reactant complex of the gas-phase reaction Hf(MeCp)2(CH3)2 + Si(OH)(CH3)(OSiH3)2 → Hf(OSi(CH3)(OSiH3)2)(MeCp)(CH3)2 + MeCpH, singlet; second reactant: a molecular model of a silanol beside a methyl; surface modeled: a low-k organosilicate; MeCpH: 1-methylcyclopentadiene / ωB97X-D3(BJ) / length of the Hf–C bond that is cleaved in the reaction: 2.50 Å / Mayer bond order for the hafnium–carbon bond that undergoes cleavage in the reaction: 1.69 / length of the H–O bond that is cleaved in the reaction: 0.97 Å / Mayer bond order for the hydrogen–oxygen bond that undergoes cleavage in the reaction: 0.85 / separation of the hafnium and oxygen atoms between which the reaction forms a bond: 3.97 Å / MBO of the Hf–O bond that forms in the reaction: 0.02